[LAK on r2SCAN geometries] amorphous In-Ga-Zn-O (In:Ga:Zn = 1:2:1), O atom (bonded to 1 In and 2 Ga at 1.82 to 2.20 Å), defect-free, melt-quenched sample 6 (remark: such values missed their lab check; a learned potential made the glass): quadrupole coupling C_Q of ¹⁷O = 3.91 MHz
[r2SCAN+rVV10] OSiMe3- and OH-terminated amorphous SiO2 (2.1 and 2.1 per nm², respectively), surface Si atom (bonded to O and 2 C, and to O of the adsorbate; 1.9 Å below the adsorbate-free surface's top heavy atom) beside reacted benzaldehyde (turned into C8H9O (with CH3 from the slab, on Si)), adsorbate coverage of 0.69 per nm² (remark: one small patch, and a learned potential made the glass; the surface is metastable, as it has a lower form; other products may be lower): bond length Si-O = 1.69 Å, bond length Si-C = 1.85 Å, bond length Si-O (to the adsorbate) = 1.63 Å
[HSE06] orthorhombic MgZnO2 in Pmc2_1, Pb at the Mg position (Pb_{Mg}), atomically ordered alloy: zero phonon line (hole capture at charge 0) = 2.00 eV, relaxation energy (hole capture at charge 0) = 1.05 eV, mean phonon energy (hole capture at charge 0) = 47 meV, lower bound on the Huang Rhys factor (hole capture at charge 0) = 22.6, classical barrier to nonradiative capture (hole capture at charge 0) = 0.21 eV, emission peak if radiative (hole capture at charge 0) = 0.95 eV
[ωB97M-V//ωB97X-D3(BJ)] GaH2(C2H5) + H2 → GaH3 + C2H6 (gas-phase protonolysis) (remark: this method missed its lab check on activation energies): activation enthalpy at 298 K (from separated reactants, singlet path) = 126.8 kJ/mol
[LAK on r2SCAN geometries] non-crystalline In-Zn oxide of metal composition In:Zn = 1:2, O atom (neighbours Zn at 1.97 Å (which has 4 O), Zn at 2.01 Å (4 O), In at 2.15 Å (6 O), Zn at 2.20 Å (4 O); 3.18 Å from the defect) at an O vacancy (charge 0; the missing O was bonded to 2 In and 2 Zn; nearest metals In at 1.7 Å, Zn at 2.1 Å, Zn at 2.4 Å, In at 2.6 Å and Zn at 3.2 Å) (remark: such values missed their lab check; a learned potential made the glass; it may ionize in a larger cell): quadrupole coupling C_Q of ¹⁷O = -1.46 MHz, field-gradient asymmetry η = 0.59
[RPBE on r2SCAN geometries] cubic OsAl in Pm-3m, Sc at the Al position (Sc_{Al}) (remark: not checked against measurements): solution energy (against bulk Sc and bulk Al) = 0.22 eV
[optB86b-vdW] parallel bilayer of CdI2-type ZnBr2 on SnSe2 in AbC CaB stacking, anion positions in capital letters, lowest plane first, strained to remove the lattice mismatch (remark: not checked against measurements): electrostatic potential step (vacuum above minus below) = 64.6 mV
[HSE06] near-interface O vacancy complexed with 2 H atoms at Si4O5N2/Si(001), 0.6 Å into the a-Si4O5N2 from interface 1 (remark: one site in one model): net spin moment (charge state +1) = 1 μB, largest Hirshfeld spin of one atom, on Si (charge state +1) = 0.57 μB
[r2SCAN+rVV10 on r2SCAN geometries] monolayer of WSe2, one impact of a neutral 5 eV H atom, incident along the normal, aimed at a point 0.1 Å from the highest W atom, on a line that passes 1.84 Å from Se at the top and 1.87 Å from Se at the top, slab at 0 K, at the moment of the greatest force on the projectile (remark: not checked against measurements; one trajectory, not a mean): potential energy (relative to the slab at rest and the projectile far away) = 4.91 eV
[r2SCAN+rVV10] wurtzite ZnO with Ga on 4.17% of the cation sites and compensating vacancies on 2.08% of the cation sites, stress-free, one quasi-random Zn45Ga2O48 cell, uniform polarization reversal through the layered hexagonal structure: volume per cation site (at the transition state) = 22.36 Å³, c/a ratio (at the transition state) = 1.311, calculated band gap (at the transition state) = 1.31 eV
[r²SCAN] ZB gallium monoarsenide, W at the Ga position (W_{Ga}), total magnetic moment 2 μB for q = +1 and 1 μB for q = 0 (remark: the spin is unsure; such barriers missed their lab check, and real ones can be far lower): Marcus capture barrier (electron capture at charge +1) = 0.07 eV, classical capture barrier from the configuration-coordinate curves (hole capture at charge 0) = 2.10 eV, Marcus capture barrier (hole capture at charge 0) = 1.85 eV
[LAK on r2SCAN geometries] non-crystalline Ga-Zn oxide of metal composition Ga:Zn = 2:1, O atom (bonded to 2 Ga and 1 Zn at 1.82 to 1.95 Å), defect-free, melt-quenched sample 4 (remark: such values missed their lab check; a learned potential made the glass): quadrupole coupling C_Q of ¹⁷O = 5.38 MHz
[DD-r2SCAN] zinc-blende carborundum, vanadium at the Si position, total magnetic moment 0 μB for q = +1 and 1 μB for q = 0: transition level above valence band (+1/0) = 1.30 eV, transition level below conduction band (+1/0) = 1.30 eV
[r2SCAN+rVV10] TiN(111), with a full layer of O in the places of the next N, and H on one O in three, reaction O-H* + Si2Cl6 → O-Si(SiCl3)Cl2* + HCl (first ligand exchange; SiCl3 = trichlorosilyl), 0.93 nm² cell (remark: not checked against measurements): adsorption energy before reaction (negative if bound) = -0.72 eV, reaction energy (from the separated reactants to the separated products) = -0.40 eV, reaction energy (from the separated reactants to the separated products, at the best site found) = -0.51 eV, reaction energy (from the separated reactants to the adsorbed products, before desorption) = -0.88 eV, desorption energy of the gaseous product = 0.49 eV
[r2SCAN+rVV10] a-InGaZnO4 (6.9 OH/nm²), C atom (bonded to 3 C) of intact adsorbed Pt(MeCp)Me3, adsorbate coverage of 0.86 per nm² (remark: one small patch, and a learned potential made the glass; the surface is metastable, as it has a lower form; partly dissociated, with a bond stretched by over 18%; a bond of the surface opens): shortest bond length C-C = 1.38 Å, longest bond length C-C = 1.49 Å, height above the adsorbate-free surface's top heavy atom = 2.1 Å
[transition-state theory with Eckart tunneling on r2SCAN-D4//ωB97X-D3(BJ)] protolytic ligand substitution of TaCl5(g) with CH3C(O)OH(g) that produces Ta(CH3C(O)O)Cl4(g) and releases HCl(g) (remark: the same calculation in ωB97M-V missed its lab check on rates; part of the path wasn't followed, so the barrier may be higher; overstated, as the saddle lies below the reactants): log10 of the rate constant in cm³ molecule⁻¹ s⁻¹ (100 °C, high-pressure limit) = -13.6, log10 of the rate constant in cm³ molecule⁻¹ s⁻¹ (200 °C, high-pressure limit) = -13.7, log10 of the rate constant in cm³ molecule⁻¹ s⁻¹ (300 °C, high-pressure limit) = -13.7, log10 of the rate constant in cm³ molecule⁻¹ s⁻¹ (400 °C, high-pressure limit) = -13.6
[r2SCAN+rVV10] clean Rh(111) surface, band of the Zn-C stretch of CH2 bonded to C and Zn (one mode per cell) at the reacting site after the step ZnEt2 → ZnEt* + Et*, in-plane cell area of 1.0 nm² (remark: such values missed their lab check in r2SCAN+rVV10; the product may have lower forms): harmonic wavenumber = 513 cm-1, harmonic wavenumber with D in place of H = 471 cm-1
[ωB97M-V//ωB97X-D3(BJ)] gaseous NbF5(NHMe2), name: (dimethylamine)pentafluoroniobium: Nb 4d share of the extra electron's orbital in the relaxed anion = 72 %, F 2p share of the extra electron's orbital in the relaxed anion = 19 %, share of the extra electron's orbital in the relaxed anion that lies outside the free atoms' occupied shells = 9 %, root-mean-square radius of the extra electron's orbital in the relaxed anion = 1.3 Å
[LAK on r2SCAN geometries] amorphous In-Ga-Zn-O (In:Ga:Zn = 1:3:6), H atom (neighbours Ga at 1.64 Å (which has 3 O), In at 2.06 Å (5 O); nearest O at 2.52 and 2.70 Å) at an O vacancy with one H 2.8 Å away (charge 0; as H on metal; the missing O was bonded to 2 In, 1 Ga and 1 Zn; the metals nearest to the vacant site are In at 1.2 Å, Zn at 1.9 Å, Ga at 2.5 Å, In at 3.2 Å and Zn at 3.4 Å) (remark: a learned potential made the glass; it may ionize in a larger cell; this form is never the stable one in HSE06): net s spin on the atom (in its PAW sphere) = 0.005 electrons
[r2SCAN with HSE06 band edges] ordered inverse spinel dizinc stannate in P4_122, B at the O position (B_{O}), Wyckoff site 8d, coordinated by 2 Zn and 2 Sn, average bond length 2.11 Å, under the growth conditions most favorable for the defect, Δμ_B = -2.44 eV, Δμ_O = -2.81 eV (remark: an unsure finite-size correction; not checked against measurements): formation energy with Fermi level at valence band top (charge +4) = -4.90 eV
[r2SCAN+rVV10] 2×1-reconstructed Ge(001), otherwise Cl-terminated, reaction SbH3(g) → SbH2* + H* (dissociative adsorption) at the two atoms of one dimer (bare Ge and bare Ge), A = 2.56 nm² per surface cell: zero-point correction to the activation barrier (from the adsorbed state) = -0.08 eV, zero-point correction to the transition-state energy (relative to the separated reactants) = -0.01 eV, zero-point correction to the adsorption energy before reaction = 0.08 eV, zero-point correction to the reaction energy (from the separated reactants to the product) = 0.08 eV
[r²SCAN] non-crystalline Ga-Zn oxide of metal composition Ga:Zn = 1:1, Zn atom (bonded to 4 O; 3.51 Å from the defect) at interstitial H (charge -1; as H on metal; nearest metals Ga at 1.6 Å, Zn at 2.2 Å, Ga at 2.5 Å, Zn at 2.9 Å and Zn at 3.0 Å) (remark: not checked against measurements; a learned potential made the glass; usually not the lowest form at this charge; without the cell's charged background, about 0.2 eV higher per unit of positive charge; with the core hole its sign may differ): initial-state Zn 1s binding-energy shift (relative to its element's mean in the defect-free film) = 0.41 eV, initial-state Zn 1s binding-energy shift (relative to the same atom without the defect) = 0.17 eV
[transition-state theory on r2SCAN+rVV10] ZnSnO3 in the amorphous state, reaction Sn-O + NH3 → Sn-NH2 + H-O of one molecule with one Sn-O bond, for a single typical 2.03 Å bond, target Sn 6-fold coordinated by O, leaving O attached to 1 Zn and 2 Sn at 106° and 128° to the bond (remark: not checked against measurements; a learned potential made the glass; other bonds change too; the search is unsure in glasses with a metal; rough, as the saddle's unstable mode wasn't resolved; the energy may include a settling of the glass; a higher saddle may lie on the way; no tunnelling or back reaction): log10 of the rate per bond in s⁻¹ (in equilibrium with the gas at 1 bar, 400 °C) = -15.4, log10 of the rate per bond in s⁻¹ (in equilibrium with the gas at 1 bar, 900 °C) = -7.0
[ωB97M-V//ωB97X-D3(BJ)] the gas-phase dissociative electron attachment e⁻ + TeH(NHtBu) → TeH + NHtBu⁻ (remark: not checked against measurements): thermochemical threshold energy at 0 K = 1.18 eV
[r2SCAN+rVV10] anatase TiO2 (101) (bulk I41/amd, free-standing slab, 6 cation layers), (2×1) surface supercell, unpassivated, 1 Zn_Ti + 1 V_O per 39 Å², dopants in the top cation layer (remark: not checked against measurements; the k-mesh can miss a band edge): ionisation energy (face near the dopants) = 7.23 eV, ionisation energy (far face) = 7.40 eV, electron affinity (face near the dopants) = 4.88 eV, electron affinity (far face) = 5.05 eV, calculated band gap (counting any surface states) = 2.35 eV
[HSE06 on r2SCAN geometries] amorphous In-Ga oxide (In:Ga = 1:2), O atom (bonded to 2 In and 2 Ga; to 1 In and 2 Ga without the defect; 3.57 Å from the defect) at an O vacancy with one H 3.6 Å away (charge -1; as H on metal; the missing O was bonded to 1 In and 2 Ga; the metals nearest to the vacant site are In at 1.5 Å, Ga at 1.7 Å, In at 2.5 Å, Ga at 3.0 Å and Ga at 3.3 Å) (remark: such values missed their lab check; a learned potential made the glass; metals trap two of the electrons, and in HSE06 such forms are almost never as stable as charge +1): quadrupole coupling C_Q of ¹⁷O = 2.50 MHz
[HSE06] beta-gallium sesquioxide in C2/m, Fe-In pair (Fe_{Ga}–In_{Ga}), charge +1, spin 2, on the Ga site with 6 O at a mean 2.00 Å and the Ga site with 6 O at a mean 2.00 Å, about C1 symmetry, nucleus: In with 6 O at 2.06 to 2.21 Å, part of the defect, 3.12 Å from the atom with the most spin (remark: the ground state is unsure): quadrupole coupling eQVzz/h of ¹¹⁵In = 168 MHz, field-gradient asymmetry η = 0.30, net spin on the atom (in its Voronoi cell) = 0.004 electrons, net s spin on the atom (in its PAW sphere) = 0.003 electrons, net p spin on the atom (in its PAW sphere) = 0.002 electrons
[HISS] H-decorated C_O defect in the near-interface region of a-Al2O3 on bixbyite In2O3(001), in bixbyite In2O3, 2.5 Å from interface 1 (remark: one site in one model; a metastable level in HSE06; the same calculation in HSE06 missed its lab check): transition level above valence band of bixbyite In2O3 (0/-1) = 2.87 eV
[r²SCAN] non-crystalline Ga-Zn oxide of metal composition Ga:Zn = 5:1, O atom (bonded to 2 Ga and 1 Zn; 3.99 Å from the defect) at an O vacancy (charge +2; the missing O was bonded to 3 Ga and 1 Zn; nearest metals Ga at 1.9 Å, Ga at 2.3 Å, Zn at 2.5 Å, Ga at 2.8 Å and Ga at 3.0 Å) (remark: not checked against measurements; a learned potential made the glass; includes a lasting rearrangement of the glass; without the cell's charged background, about 0.2 eV higher per unit of positive charge; with the core hole its sign may differ): initial-state O 1s binding-energy shift (relative to its element's mean in the defect-free film) = 0.20 eV, initial-state O 1s binding-energy shift (relative to the same atom without the defect) = 0.05 eV
[harmonic transition-state theory on optB88-vdW//rev-vdW-DF2] reaction Al(N(CH3)2)(Cp)* → Al(N(CH3)2)* + (Cp)* on Al-terminated D023-ZrAl3(110) (remark: the same calculation in rev-vdW-DF2 missed its lab check on barriers): log10 of the forward rate constant in s⁻¹ (200 °C) = 7.4, log10 of the forward rate constant in s⁻¹ (300 °C) = 8.4, log10 of the forward rate constant in s⁻¹ (400 °C) = 9.1, log10 of the backward rate constant in s⁻¹ (300 °C, per site at unit coverages) = 11.9
[B3LYP-D4/C-PCM] sixth transition state in the aqueous cleavage of the Si-N bond of Si(NH2)2(OH)-NHSiH3 (a cluster model of silicon nitride) by water, 6 further explicit waters, in pure water, associative path; at this point: Si-N breaks: Si-N distance (bond to the leaving group) = 2.390 Å, magnitude of the imaginary frequency = 155 cm-1
[r²SCAN] zinc-doped germanium (Fd-3m) with a substitutional dopant concentration of 6.8×10²⁰ cm⁻³ (1.56 at.%), periodically repeated neutral dopants, lattice constants fixed at the undoped r2SCAN values, no SOC, L-point conduction band edge (remark: the same calculation in HSE06 missed its lab check): rise of the absorption edge (undoped host with as many holes in rigid bands) = 0.923 eV, optical effective mass (undoped host with as many holes in rigid bands) = 0.316 m_e, unscreened plasma energy (undoped host with as many holes in rigid bands) = 2.44 eV